Relaxed structures from a DFT study of As on C's site next to N on C's site in C (Fd-3m)

They can include metastable forms, forms that only their symmetry keeps from distorting, and reference structures, such as a clean host or a free molecule. Many lattices were held, and may come from another functional. Learned potentials proposed many of the starting structures, and made any amorphous part.

A supercell with the defect (1 As, 214 C and 1 N atoms, charge +1, net moment 1 μB), relaxed in HSE06:
216
Lattice="0 0 10.6793 0 -10.6793 0 10.6793 0 0" pbc="T T T"
C 0.438 -10.245 0.444
C 4.009 -10.241 0.443
C 7.567 -10.236 0.445
C 2.215 -8.491 0.435
C 5.796 -8.473 0.444
C 9.327 -8.473 0.443
C 4.013 -6.784 0.425
C 0.397 -6.728 0.434
C 7.561 -6.677 0.446
C 9.337 -4.899 0.447
C 4.062 -3.06 0.443
C 7.568 -3.112 0.449
C 2.228 -1.329 0.448
C 5.806 -1.317 0.446
C 9.336 -1.329 0.448
As 2.249 -4.92 0.469
C 5.785 -4.892 0.458
C 0.417 -3.086 0.459
C 3.114 -9.361 1.334
C 6.68 -9.351 1.335
C 10.22 -9.361 1.335
C 1.302 -7.623 1.331
C 4.912 -7.601 1.335
C 8.448 -7.569 1.335
N 3.111 -6.12 1.331
C 6.674 -5.784 1.338
C 10.22 -5.79 1.335
C 8.452 -4.005 1.339
C 3.121 -2.206 1.34
C 6.696 -2.206 1.339
C 10.215 -2.206 1.342
C 1.332 -0.446 1.338
C 4.903 -0.441 1.337
C 8.453 -0.441 1.338
C 4.932 -3.962 1.353
C 1.228 -3.888 1.485
C 2.224 -10.241 2.228
C 5.79 -10.235 2.228
C 9.338 -10.237 2.227
C 0.424 -8.483 2.225
C 4.009 -8.477 2.228
C 7.561 -8.454 2.226
C 2.206 -6.784 2.232
C 5.779 -6.667 2.222
C 9.338 -6.68 2.228
C 7.566 -4.894 2.23
C 5.819 -3.08 2.232
C 9.337 -3.113 2.234
C 0.44 -1.325 2.235
C 4.013 -1.324 2.233
C 7.574 -1.325 2.229
C 0.406 -4.891 2.271
C 2.223 -3.06 2.282
C 4.159 -4.706 2.378
C 1.33 -9.356 3.118
C 4.899 -9.351 3.119
C 8.452 -9.343 3.116
C 3.115 -7.601 3.132
C 6.67 -7.561 3.115
C 10.231 -7.572 3.113
C 1.348 -5.79 3.11
C 4.911 -5.756 3.13
C 8.451 -5.786 3.119
C 6.688 -3.996 3.123
C 10.21 -4.005 3.146
C 1.334 -2.192 3.149
C 4.906 -2.208 3.126
C 8.456 -2.22 3.122
C 3.117 -0.441 3.122
C 6.68 -0.441 3.119
C 10.23 -0.442 3.121
C 3.133 -3.962 3.151
C 0.442 -10.237 4.01
C 4.009 -10.235 4.01
C 7.566 -10.231 4.007
C 2.224 -8.473 4.015
C 5.784 -8.453 4.004
C 9.342 -8.456 4.006
C 0.45 -6.683 4.002
C 4.003 -6.667 3.999
C 7.563 -6.675 4.007
C 2.239 -4.892 4.005
C 5.807 -4.89 4.027
C 9.333 -4.895 4.02
C 0.442 -3.11 4.02
C 4.012 -3.08 4.039
C 7.571 -3.111 4.012
C 2.226 -1.317 4.026
C 5.792 -1.326 4.012
C 9.345 -1.334 4.01
C 3.116 -9.351 4.9
C 6.675 -9.342 4.895
C 10.232 -9.346 4.895
C 1.336 -7.571 4.895
C 4.895 -7.561 4.89
C 8.453 -7.566 4.893
C 3.118 -5.784 4.894
C 6.685 -5.782 4.905
C 10.236 -5.788 4.894
C 1.338 -4.005 4.897
C 4.903 -3.996 4.907
C 8.454 -4.005 4.904
C 3.12 -2.206 4.915
C 6.679 -2.222 4.899
C 10.233 -2.223 4.903
C 1.334 -0.44 4.904
C 4.899 -0.441 4.9
C 8.455 -0.444 4.897
C 2.225 -10.236 5.787
C 5.788 -10.232 5.786
C 9.344 -10.236 5.786
C 0.443 -8.46 5.782
C 4.007 -8.454 5.781
C 7.564 -8.455 5.784
C 2.226 -6.677 5.78
C 5.787 -6.675 5.783
C 9.343 -6.679 5.781
C 0.447 -4.897 5.783
C 4.01 -4.894 5.785
C 7.569 -4.895 5.789
C 2.229 -3.113 5.788
C 5.793 -3.111 5.79
C 9.346 -3.114 5.789
C 0.445 -1.335 5.789
C 4.009 -1.326 5.794
C 7.568 -1.334 5.788
C 1.334 -9.353 6.667
C 4.896 -9.343 6.672
C 8.453 -9.347 6.673
C 3.115 -7.569 6.668
C 6.673 -7.566 6.673
C 10.23 -7.572 6.667
C 1.334 -5.79 6.668
C 4.9 -5.786 6.671
C 8.45 -5.787 6.67
C 3.119 -4.005 6.672
C 6.685 -4.005 6.673
C 10.234 -4.008 6.673
C 1.336 -2.226 6.675
C 4.902 -2.22 6.675
C 8.457 -2.225 6.677
C 3.118 -0.441 6.673
C 6.678 -0.444 6.675
C 10.234 -0.448 6.676
C 2.223 -8.473 7.546
C 0.438 -6.685 7.549
C 0.443 -10.24 7.562
C 4.008 -10.237 7.558
C 7.566 -10.236 7.564
C 5.786 -8.456 7.562
C 9.341 -8.46 7.561
C 4.008 -6.68 7.558
C 7.561 -6.679 7.563
C 2.227 -4.899 7.556
C 5.8 -4.896 7.553
C 9.333 -4.9 7.552
C 0.446 -3.117 7.563
C 4.014 -3.113 7.557
C 7.569 -3.114 7.565
C 2.228 -1.329 7.556
C 5.79 -1.334 7.565
C 9.346 -1.337 7.566
C 3.115 -9.361 8.44
C 10.229 -9.355 8.449
C 1.329 -7.598 8.422
C 8.447 -7.572 8.45
C 3.116 -5.79 8.44
C 10.206 -5.793 8.426
C 1.338 -4.013 8.446
C 4.927 -4.005 8.43
C 3.123 -2.206 8.434
C 4.901 -0.442 8.449
C 6.675 -9.346 8.452
C 4.894 -7.572 8.451
C 6.674 -5.788 8.455
C 8.453 -4.008 8.454
C 6.683 -2.223 8.453
C 10.236 -2.23 8.456
C 1.335 -0.451 8.451
C 8.456 -0.448 8.454
C 2.224 -10.245 9.337
C 5.79 -10.237 9.341
C 9.342 -10.24 9.342
C 0.437 -8.474 9.336
C 4.006 -8.483 9.323
C 7.562 -8.46 9.342
C 2.214 -6.728 9.296
C 5.782 -6.683 9.349
C 9.329 -6.685 9.337
C 0.403 -4.913 9.302
C 4.051 -4.891 9.306
C 7.563 -4.897 9.346
C 2.239 -3.086 9.316
C 5.8 -3.11 9.342
C 9.344 -3.117 9.345
C 0.445 -1.339 9.344
C 4.015 -1.325 9.339
C 7.569 -1.335 9.344
C 1.208 -5.916 10.107
C 3.265 -3.888 10.128
C 1.327 -9.365 10.226
C 4.899 -9.356 10.229
C 8.448 -9.353 10.233
C 3.111 -7.623 10.201
C 6.675 -7.571 10.235
C 10.202 -7.598 10.228
C 4.891 -5.79 10.248
C 8.448 -5.79 10.233
C 6.677 -4.005 10.237
C 10.226 -4.012 10.237
C 1.34 -2.22 10.239
C 4.929 -2.192 10.233
C 8.455 -2.226 10.235
C 10.231 -0.451 10.234
C 3.118 -0.446 10.231
C 6.685 -0.44 10.233
